amorphous phase of In-Ga-Zn-O with 3:1:1 cation stoichiometry, O atom (bonded to 2 In and 2 Zn; 3.27 Å from the defect) at an O vacancy with one H 3.6 Å away (charge -1; as H on metal; the missing O was bonded to 2 In and 1 Zn; the metals nearest to the vacant site are In at 1.6 Å, In at 2.1 Å, In at 2.2 Å, Zn at 2.6 Å and Zn at 3.1 Å) | LAK on r2SCAN geometries (remark: such values missed their lab check; a learned potential made the glass; it may ionize in a larger cell; metals trap two of the electrons, and in HSE06 such forms are almost never as stable as charge +1) | quadrupole coupling C_Q of ¹⁷O: -2.42 MHz
amorphous phase of In-Ga-Zn-O with 1:3:6 cation stoichiometry, O atom (of a hydroxyl; neighbours Ga at 2.00 Å (which has 5 O), Zn at 2.10 Å (4 O), Zn at 2.15 Å (3 O); H at 0.987 Å; 0.99 Å from the defect) at interstitial H (charge -1; as a hydroxyl; nearest metals Zn at 2.6 Å, Zn at 2.6 Å, Zn at 2.6 Å, Ga at 2.6 Å and Zn at 2.8 Å) | HSE06 on r2SCAN geometries (remark: such values missed their lab check; a learned potential made the glass; it may ionize in a larger cell; metals trap two of the electrons, and in HSE06 such forms are almost never as stable as charge +1; includes a lasting rearrangement of the glass) | quadrupole coupling C_Q of ¹⁷O: -5.57 MHz | field-gradient asymmetry η: 0.72
amorphous ternary oxide containing indium and gallium in a mole ratio of 2 to 1, O atom (bonded to 2 In and 1 Ga at 1.95 to 2.13 Å), undefected host, quenched structure no. 7 | r²SCAN (remark: such values missed their lab check; a learned potential made the glass) | quadrupole coupling C_Q of ¹⁷O: 4.64 MHz | field-gradient asymmetry η: 0.65
amorphous phase of In-Ga-Zn-O with 4:1:1 cation stoichiometry, O atom (bonded to 4 In at 2.15 to 2.28 Å), undefected host, quenched structure no. 5 | HSE06 on r2SCAN geometries (remark: such values missed their lab check; a learned potential made the glass) | quadrupole coupling C_Q of ¹⁷O: 2.20 MHz
amorphous In2O3, O atom (bonded to 4 In; 3.64 Å from the defect) at an O vacancy (charge +2; the missing O was bonded to 3 In; nearest metals In at 2.3 Å, In at 2.4 Å, In at 3.3 Å, In at 3.4 Å and In at 4.0 Å) | LAK on r2SCAN geometries (remark: such values missed their lab check; a learned potential made the glass; includes a lasting rearrangement of the glass) | quadrupole coupling C_Q of ¹⁷O: -1.89 MHz
amorphous ternary oxide containing indium and zinc in a mole ratio of 2 to 1, O atom (bonded to 3 In and 1 Zn at 1.97 to 2.35 Å), undefected host, quenched structure no. 6 | HSE06 on r2SCAN geometries (remark: such values missed their lab check; a learned potential made the glass) | quadrupole coupling C_Q of ¹⁷O: 5.63 MHz
amorphous ternary oxide containing gallium and zinc in a mole ratio of 1 to 5, O atom (bonded to 4 Zn; 3.21 Å from the defect) at an O vacancy holding two H (charge +2; as one H on metal and a hydroxyl; the missing O was bonded to 1 Ga and 3 Zn; nearest metals Ga at 1.8 Å, Zn at 1.9 Å, Zn at 2.5 Å, Ga at 3.2 Å and Zn at 3.2 Å) | r²SCAN (remark: such values missed their lab check; a learned potential made the glass) | quadrupole coupling C_Q of ¹⁷O: -0.97 MHz | field-gradient asymmetry η: 0.54
amorphous phase of In-Ga-Zn-O with 3:2:1 cation stoichiometry, O atom (bonded to 1 In and 2 Ga; to 2 In and 2 Ga without the defect; 2.54 Å from the defect) at an O vacancy (charge +2; the missing O was bonded to 1 In, 1 Ga and 2 Zn; nearest metals In at 2.2 Å, Zn at 2.3 Å, Ga at 2.5 Å, Zn at 2.6 Å and In at 3.6 Å) | LAK on r2SCAN geometries (remark: such values missed their lab check; a learned potential made the glass; includes a lasting rearrangement of the glass) | quadrupole coupling C_Q of ¹⁷O: 5.96 MHz
amorphous phase of In-Ga-Zn-O with 1:4:1 cation stoichiometry, O atom (bonded to 2 Ga and 1 Zn; to 2 Ga and 2 Zn without the defect; 2.62 Å from the defect) at an O vacancy holding one H (charge -1; as H on metal; the missing O was bonded to 1 In, 1 Ga and 2 Zn; nearest metals Zn at 1.9 Å, Zn at 2.0 Å, Ga at 2.2 Å, In at 2.2 Å and Ga at 3.4 Å) | r²SCAN (remark: such values missed their lab check; a learned potential made the glass; metals trap two of the electrons, and in HSE06 such forms are almost never as stable as charge +1; includes a lasting rearrangement of the glass) | quadrupole coupling C_Q of ¹⁷O: 5.03 MHz | field-gradient asymmetry η: 0.61
amorphous Ga2O3, O atom (bonded to 3 Ga; 3.30 Å from the defect) (the lower in coupling of 2 such) at interstitial H (charge -1; as H on metal; nearest metals Ga at 1.6 Å, Ga at 2.8 Å, Ga at 2.9 Å, Ga at 3.0 Å and Ga at 3.2 Å) | r²SCAN (remark: such values missed their lab check; a learned potential made the glass; usually not the lowest form at this charge) | quadrupole coupling C_Q of ¹⁷O: 5.32 MHz | field-gradient asymmetry η: 0.21
amorphous ternary oxide containing gallium and zinc in a mole ratio of 5 to 1, O atom (bonded to 4 Ga; 3.08 Å from the defect) at an O vacancy holding one H (charge -1; as H on metal; the missing O was bonded to 3 Ga; nearest metals Ga at 1.6 Å, Ga at 1.7 Å, Ga at 2.1 Å, Ga at 3.2 Å and Ga at 3.6 Å) | HSE06 on r2SCAN geometries (remark: such values missed their lab check; a learned potential made the glass; metals trap two of the electrons; the sign means little, as η is near 1) | quadrupole coupling C_Q of ¹⁷O: -2.19 MHz
amorphous In-Ga-Zn oxide (In:Ga:Zn = 10:1:1), O atom (bonded to 3 In; 3.19 Å from the defect) at an O vacancy with one H 3.6 Å away (charge -1; as H on metal; the missing O was bonded to 3 In and 1 Zn; the metals nearest to the vacant site are In at 1.7 Å, In at 2.0 Å, In at 2.3 Å, In at 3.5 Å and In at 3.9 Å) | r²SCAN (remark: such values missed their lab check; a learned potential made the glass; it may ionize in a larger cell; metals trap two of the electrons, and in HSE06 such forms are almost never as stable as charge +1) | quadrupole coupling C_Q of ¹⁷O: -3.35 MHz | field-gradient asymmetry η: 0.59
amorphous In-Zn oxide (In:Zn = 1:1), O atom (bonded to 2 In and 2 Zn at 1.93 to 2.20 Å) (the lower in coupling of 2 such), defect-free, quenched sample 7 | HSE06 on r2SCAN geometries (remark: such values missed their lab check; a learned potential made the glass) | quadrupole coupling C_Q of ¹⁷O: 1.03 MHz
amorphous In-Ga-Zn oxide (In:Ga:Zn = 1:3:2), O atom (bonded to 1 Ga and 3 Zn; 2.96 Å from the defect) at interstitial H (charge +1; as a hydroxyl; nearest metals Ga at 2.3 Å, Ga at 2.4 Å, Zn at 2.5 Å, Zn at 2.9 Å and Ga at 3.1 Å) | r²SCAN (remark: such values missed their lab check; a learned potential made the glass; includes a lasting rearrangement of the glass) | quadrupole coupling C_Q of ¹⁷O: 1.76 MHz | field-gradient asymmetry η: 0.76
amorphous ternary oxide containing gallium and zinc in a mole ratio of 1 to 2, O atom (bonded to 1 Ga and 2 Zn at 1.80 to 1.97 Å), undefected host, quenched structure no. 6 | HSE06 on r2SCAN geometries (remark: such values missed their lab check; a learned potential made the glass) | quadrupole coupling C_Q of ¹⁷O: 5.05 MHz
amorphous ternary oxide containing indium and zinc in a mole ratio of 1 to 5, O atom (bonded to 4 Zn at 1.97 to 2.16 Å), undefected host, quenched structure no. 4 | r²SCAN (remark: such values missed their lab check; a learned potential made the glass) | quadrupole coupling C_Q of ¹⁷O: -1.79 MHz | field-gradient asymmetry η: 0.59
amorphous In-Zn oxide (In:Zn = 1:3), O atom (bonded to 1 In and 3 Zn; 3.08 Å from the defect) at an O vacancy with one H 2.5 Å away (charge -1; as H on metal; the missing O was bonded to 1 In and 3 Zn; the metals nearest to the vacant site are Zn at 1.5 Å, Zn at 1.7 Å, In at 2.1 Å, Zn at 2.1 Å and Zn at 3.1 Å) | r²SCAN (remark: such values missed their lab check; a learned potential made the glass; it may ionize in a larger cell; metals trap two of the electrons, and in HSE06 such forms are almost never as stable as charge +1) | quadrupole coupling C_Q of ¹⁷O: -2.03 MHz | field-gradient asymmetry η: 0.76
amorphous phase of In-Ga-Zn-O with 2:3:1 cation stoichiometry, O atom (bonded to 1 In, 2 Ga and 1 Zn at 1.99 to 2.18 Å), undefected host, quenched structure no. 7 | HSE06 on r2SCAN geometries (remark: such values missed their lab check; a learned potential made the glass) | quadrupole coupling C_Q of ¹⁷O: 3.64 MHz
low-density a-InGaZnO4 (ρ = 5.53 g/cm³), O atom (bonded to 2 In and 2 Zn; 3.28 Å from the defect) at an O vacancy with one H 3.2 Å away (charge -1; as H on metal; the missing O was bonded to 3 In and 1 Ga; the metals nearest to the vacant site are Zn at 1.4 Å, In at 1.8 Å, In at 2.3 Å, Ga at 3.0 Å and Ga at 3.5 Å) | LAK on r2SCAN geometries (remark: such values missed their lab check; a learned potential made the glass; metals trap two of the electrons, and in HSE06 such forms are almost never as stable as charge +1; includes a lasting rearrangement of the glass) | quadrupole coupling C_Q of ¹⁷O: 2.56 MHz
amorphous ternary oxide containing indium and zinc in a mole ratio of 1 to 2, O atom (bonded to 1 In and 3 Zn; to 4 Zn without the defect; 2.11 Å from the defect) at an O vacancy (charge +2; the missing O was bonded to 1 In and 3 Zn; nearest metals Zn at 1.6 Å, Zn at 2.2 Å, Zn at 2.2 Å, In at 3.2 Å and In at 3.3 Å) | HSE06 on r2SCAN geometries (remark: such values missed their lab check; a learned potential made the glass; includes a lasting rearrangement of the glass) | quadrupole coupling C_Q of ¹⁷O: 2.10 MHz
amorphous In-Ga-Zn oxide (In:Ga:Zn = 5:1:3), O atom (bonded to 2 In and 2 Zn; 3.81 Å from the defect) at an O vacancy holding one H (charge +1; as H on metal; the missing O was bonded to 2 In and 2 Zn; nearest metals In at 1.9 Å, Zn at 2.0 Å, Zn at 2.4 Å, In at 2.6 Å and Ga at 3.5 Å) | HSE06 on r2SCAN geometries (remark: such values missed their lab check; a learned potential made the glass) | quadrupole coupling C_Q of ¹⁷O: -1.51 MHz
amorphous In-Zn oxide (In:Zn = 5:1), O atom (bonded to 3 In and 1 Zn; 3.11 Å from the defect) at an O vacancy (charge 0; the missing O was bonded to 3 In; nearest metals In at 1.6 Å, In at 1.9 Å, In at 2.1 Å, In at 3.6 Å and In at 3.6 Å) | HSE06 on r2SCAN geometries (remark: such values missed their lab check; a learned potential made the glass; the sign means little, as η is near 1) | quadrupole coupling C_Q of ¹⁷O: 2.74 MHz
amorphous ternary oxide containing indium and gallium in a mole ratio of 1 to 5, O atom (bonded to 2 In and 2 Ga at 1.90 to 2.32 Å), undefected host, quenched structure no. 4 | r²SCAN (remark: such values missed their lab check; a learned potential made the glass) | quadrupole coupling C_Q of ¹⁷O: 2.23 MHz | field-gradient asymmetry η: 0.70
amorphous In-Ga-Zn oxide (In:Ga:Zn = 1:2:1), O atom (bonded to 1 In, 2 Ga and 1 Zn; to 2 Ga and 1 Zn without the defect; 2.78 Å from the defect) at an O vacancy holding one H (charge +1; as H on metal; the missing O was bonded to 1 In and 2 Ga; nearest metals Ga at 1.9 Å, In at 2.1 Å, Ga at 2.4 Å, Zn at 2.8 Å and In at 3.6 Å) | r²SCAN (remark: such values missed their lab check; a learned potential made the glass) | quadrupole coupling C_Q of ¹⁷O: 2.17 MHz | field-gradient asymmetry η: 0.82